{"compound": "dissociative attachment process e + CHF2CF2 → H⁻ + C2F4 in the gas phase", "system": "parent molecule: 1,1,2,2-tetrafluoroethyl radical", "method": "r²SCAN-D4//ωB97X-D3(BJ)", "remark": "not checked against measurements", "thermochemical threshold energy at 0 K [eV]": 1.56}
{"compound": "a-InGaZnO4 model prepared by cooling at 270 K/ps", "system": "O atom (bonded to 1 In and 3 Zn; 3.98 Å from the defect) at an O vacancy holding one H (charge -1; as H on metal; the missing O was bonded to 2 In, 1 Ga and 1 Zn; nearest metals In at 1.9 Å, Ga at 1.9 Å, Zn at 2.0 Å, In at 2.7 Å and Ga at 3.6 Å)", "method": "r2SCAN", "remark": "not checked against measurements; a learned potential made the glass; it may ionize in a larger cell; metals trap two of the electrons, and in HSE06 such forms are almost never as stable as charge +1; without the cell's charged background, about 0.2 eV higher per unit of positive charge; with the core hole its sign may differ", "initial-state O 1s binding-energy shift (relative to its element's mean in the defect-free film) [eV]": -0.45, "initial-state O 1s binding-energy shift (relative to the same atom without the defect) [eV]": -0.39}
{"compound": "Au monomer on Ru(0001)", "method": "r²SCAN+rVV10", "remark": "this method missed its lab check on metal adatoms; the program warned about an electronic state", "adsorption energy from the free atom (negative if bound) [eV]": -3.760}
{"compound": "Cu/C/Cu sandwich with fcc (111) leads and an C coverage of 7.5 atoms/nm²", "system": "listed from the bottom up, close-packed rows parallel, the two leads twinned", "method": "PBEsol", "remark": "the same calculation in r2SCAN missed its lab check; an idealized interface; a lower structure may exist", "work of separation (at the weakest cut) [J/m²]": 2.69}
{"compound": "wurtzite AlN", "space_group": "P6_3mc", "system": "migration of the Hf_Al–V_Al pair, path: the lowest for long-range travel, charge -2", "method": "r2SCAN", "remark": "a rival form or path lies close; not checked against measurements", "migration volume (positive if pressure raises the barrier) [Å³]": 3.3, "slope of the migration barrier with tensile biaxial strain in the (001) plane [meV/%]": 78, "slope of the migration barrier with tensile strain under uniaxial stress along [100] (minimum over orientations) [meV/%]": 4, "slope of the migration barrier with tensile strain under uniaxial stress along [100] (maximum over orientations) [meV/%]": 46}
{"compound": "solid Ru(C5H4Br)(C5H5) (C5H4Br has SMILES Brc1ccc[cH-]1)", "system": "molecular crystal, space group P21/m, 2 formula units per primitive cell", "method": "r²SCAN+rVV10//rev-vdW-DF2", "remark": "the same calculation in rev-vdW-DF2 missed its lab check on differences between like compounds; melting and decomposition are ignored", "log10 of the vapor pressure in Pa (25 °C)": -1.5, "log10 of the vapor pressure in Pa (75 °C)": 1.0, "log10 of the vapor pressure in Pa (125 °C)": 2.8, "sublimation temperature at a vapor pressure of 1 Torr [K]": 377}
{"compound": "reaction [TaO(OH)4(H2O)]⁻(aq) ⇌ [TaO(OH)5]²⁻(aq) + H⁺(aq)", "method": "LC-ωPBE-D3(BJ)/SMD//B3LYP-D4 with no outer waters and a literature proton hydration energy", "remark": "the same calculation in ωB97M-V/SMD missed its lab check; the method's mean absolute error on like measurements is 4.1 log units", "pKa at 25 °C": 15.9}
{"compound": "Si0.5Ge0.5(100)-(2×1) slab with every dimer atom bonded to a single Cl", "system": "etch step Cl2(g) → Cl (held as an anion, near the surface but with no covalent bond to it) + Cl (on the site's own Ge and its neighbour Si), with the surface's Ge-Si (the named bond) parted (the first reaction of Cl2 near the Ge-Si dimer bond of (*Si)2(*SiCl)GeCl), at a site where one Si atom starts bonded to Cl at 2.04, Ge at 2.38, Ge at 2.39, Ge at 2.46 Å, 1.22 nm² cell", "method": "transition-state theory on HSE06-D3(BJ)//r²SCAN+rVV10 with a ωB97M-V cluster correction", "remark": "r2SCAN+rVV10 missed its lab check on barriers; another bond may react more easily; one random arrangement of the alloy", "log10 of the rate of crossing the barrier in s⁻¹ (from the gas at 1 Torr, per free site, 25 °C)": -10.5, "log10 of the rate of crossing the barrier in s⁻¹ (from the gas at 1 Torr, per free site, 250 °C)": -4.9, "log10 of the rate of crossing the barrier in s⁻¹ (from the gas at 1 Torr, per free site, 600 °C)": -1.8, "log10 of the rate constant of crossing the barrier in s⁻¹ (from the adsorbed state, 25 °C)": -3.4, "log10 of the rate constant of crossing the barrier in s⁻¹ (from the adsorbed state, 250 °C)": 3.1}
{"compound": "Ge", "space_group": "Fd-3m", "system": "interstitial H atom at a coherent twin interface on the (111) plane, charge +1", "method": "HSE06 on r²SCAN geometries (VASP)", "remark": "not checked against measurements", "segregation energy (on the lowest site in the fault, negative if bound) [eV]": -0.084}
{"compound": "anatase (TiO2)_8 containing 7 substitutional Sn at Ti positions", "system": "one quasi-random cell, stress-free, space group P-42m, the ideal anatase cell's axes a ≤ b", "method": "r²SCAN+rVV10", "remark": "this method missed its lab check", "soft-mode frequency along a [cm-1]": 260, "soft-mode frequency along b [cm-1]": 260, "soft-mode frequency along c [cm-1]": 437, "soft-mode share of the ionic permittivity along a": 0.26, "soft-mode share of the ionic permittivity along b": 0.26, "soft-mode share of the ionic permittivity along c": 0.90}
{"compound": "amorphous Al2O3 with a surface fluorine density of 7.2 nm⁻²", "system": "surface Al atom (bonded to 2 F and O, and to C of the adsorbate; level with the adsorbate-free surface's top heavy atom) beside reacted InMe3 (split into C2H6In (on F) and CH3 (on Al)), coverage 0.90 per nm²", "method": "r²SCAN ΔSCF on r²SCAN+rVV10 geometries", "remark": "its lab check passed, but had no case like this; one small patch, and a learned potential made the glass; the surface is metastable, as it has a lower form; its calibration, in a metal, may not carry over; other products may be lower", "core-level Al 2p3/2 binding energy (from the vacuum level of the adsorbate-free surface, calibrated to one measured line) [eV]": 81.20}
{"compound": "amorphous In-Ga-Zn-O (In:Ga:Zn = 2:1:1)", "system": "O atom (bonded to 1 In, 1 Ga and 1 Zn at 1.86 to 2.12 Å), defect-free, quenched sample 7", "method": "r2SCAN", "remark": "such values missed their lab check; a learned potential made the glass", "quadrupole coupling C_Q of ¹⁷O [MHz]": 3.34, "field-gradient asymmetry η": 0.66}
{"compound": "hydroxylated β-Ga2O3(010), with 5.8 terminal OH and 5.8 bridging OH per nm²", "system": "surface O atom (bonded to 2 Ga, and to Mo of the adsorbate; 1.9 Å below the adsorbate-free surface's top heavy atom) beside the adsorbed product of the step O-H* + MoO2Cl2 → O-MoO2Cl* + HCl, coverage 0.73 per nm²", "method": "r²SCAN on r²SCAN+rVV10 geometries", "remark": "the product may have lower forms", "Bader charge of O (ground state) [e]": -1.20, "Bader charge of O (with the core hole, counting its charge) [e]": -0.76}
{"compound": "4H-SiC", "system": "Nb_Si defect, on the quasi-cubic site of Si, net spin 0 μB at charge +1 and 1 μB at charge 0", "method": "r²SCAN + one-dimensional multiphonon theory with HSE06 coupling", "remark": "other routes probably dominate; such values missed their lab check badly, and real capture can be far faster", "direct multiphonon capture cross-section at 300 K (hole capture at charge 0) [cm²]": 3.6e-24}
{"compound": "isolated Mo atom on a single WSe2 layer", "method": "transition-state theory on r²SCAN+rVV10", "remark": "this method missed its lab check on barriers; only a scale, as the barrier is under 3 kT", "rate per path of hopping in the easiest direction (25 °C) [s⁻¹]": 1.1e+11, "rate per path of hopping in the easiest direction (100 °C) [s⁻¹]": 1.9e+11, "rate per path of hopping in the easiest direction (250 °C) [s⁻¹]": 3.4e+11, "rate per path of hopping in the easiest direction (400 °C) [s⁻¹]": 4.7e+11}
{"compound": "the product complex of the gas-phase reaction Al(CH3CH(CH3)O)(CH3)2 + SiH(NH2)3 → AlH(CH3CH(CH3)O)(CH3) + Si(CH3)(NH2)3", "system": "singlet; second reactant: a molecular model of a hydride on nitride; surface modeled: silicon nitride", "method": "PW6B95-D3(BJ)//ωB97X-D3(BJ)", "remark": "not checked against measurements", "enthalpy at 298 K relative to the separated reactants [kJ/mol]": -121.4}
{"compound": "ZnO (space group P6_3mc) doped with 5.9×10²⁰ cm⁻³ of Sb replacing 1.39% of the Zn atoms", "system": "periodic array of neutral dopants, at the undoped r2SCAN lattice, site symmetry 3m, no spin-orbit coupling", "method": "r2SCAN", "remark": "the same calculation in HSE06 missed its lab check; another form is close in energy, and other methods may prefer it", "calculated change in the band gap (undoped host with as many electrons in jellium) [eV]": -0.012, "rise of the absorption edge (undoped host with as many electrons in jellium) [eV]": 0.947, "optical effective mass (undoped host with as many electrons in jellium) [m_e]": 0.395, "unscreened plasma energy (undoped host with as many electrons in jellium) [eV]": 1.43}
{"compound": "bare TiN(100) surface", "system": "WOCl4 adsorbed, 1.16 nm² cell", "method": "rev-vdW-DF2//r²SCAN+rVV10", "remark": "not checked against measurements", "molecular adsorption energy (negative if bound) [eV]": -4.44}
{"compound": "silicon (100) surface (2×1) whose dimers each carry one hydrogen atom and one OH group, with all the groups on the same side of the row", "system": "surface O atom (bonded to Si, and to Hf of the adsorbate; 0.2 Å above the adsorbate-free surface's top heavy atom) beside reacted Hf(NEtMe)4 (turned into C12H33HfN4 (with H from the slab, on O)), coverage 0.42 per nm²", "method": "PBEsol ΔSCF on r²SCAN+rVV10 geometries", "remark": "its lab check passed, but had no case like this; other products may be lower", "core-level O 1s binding energy (from the vacuum level of the adsorbate-free surface, calibrated to one measured line) [eV]": 534.75}
{"compound": "amorphous In-Ga-Zn oxide (In:Ga:Zn = 2:1:2)", "system": "In atom (bonded to 6 O; to 5 O without the defect; 2.71 Å from the defect) at interstitial H (charge -1; as a hydroxyl; nearest metals Zn at 2.6 Å, In at 2.7 Å, In at 2.7 Å, In at 2.8 Å and Zn at 3.0 Å)", "method": "HSE06 on r²SCAN geometries", "remark": "such values missed their lab check, which had only other elements; a learned potential made the glass; metals trap two of the electrons, and in HSE06 such forms are almost never as stable as charge +1; includes a lasting rearrangement of the glass", "quadrupole coupling C_Q of ¹¹⁵In [MHz]": -145}
{"compound": "amorphous In-Ga-Zn-O (In:Ga:Zn = 4:2:3)", "system": "O atom (bonded to 2 In and 1 Ga at 1.87 to 2.32 Å), defect-free, quenched sample 1", "method": "HSE06 on r²SCAN geometries", "remark": "such values missed their lab check; a learned potential made the glass", "quadrupole coupling C_Q of ¹⁷O [MHz]": 5.30}
{"compound": "dissociation of adsorbed NH2N into adsorbed NH2 and N on Rh(111)", "method": "RPBE//rev-vdW-DF2", "activation barrier from the adsorbed reactant [eV]": 0.87}
{"compound": "one added water molecule (whole or as two hydroxyls) in amorphous In-Ga oxide (In:Ga = 2:1)", "system": "at a site beside a void where it rests at charge 0 as two hydroxyls, with O bonded to Ga at 1.86 Å, In at 2.16 Å, and O bonded to Ga at 1.87 Å, In at 2.17 Å, Fermi level at the conduction band minimum, against water vapour", "method": "HSE06 (relaxed in HSE06)", "remark": "a learned potential made the glass; not checked against measurements, and a related check on crystals missed; without dispersion; one site in one model", "formation energy (charge 0) [eV]": -0.62}
{"compound": "amorphous In-Ga-Zn-O (In:Ga:Zn = 3:2:1)", "system": "In atom (neighbours O at 2.09, 2.11, 2.13, 2.17, 2.40 and 2.55 Å; nearest metal Zn at 2.80 Å; 4.37 Å from the defect) at an O vacancy (charge +1; the missing O was bonded to 1 In, 1 Ga and 1 Zn; nearest metals In at 2.2 Å, Ga at 2.5 Å, Zn at 2.6 Å, Zn at 2.7 Å and In at 3.4 Å)", "method": "HSE06 on r²SCAN geometries", "remark": "a learned potential made the glass; it may ionize in a larger cell; this form is never the stable one in HSE06", "net s spin on the atom (in its PAW sphere) [electrons]": 0.010, "net p spin on the atom (in its PAW sphere) [electrons]": 0.000, "net d spin on the atom (in its PAW sphere) [electrons]": 0.000}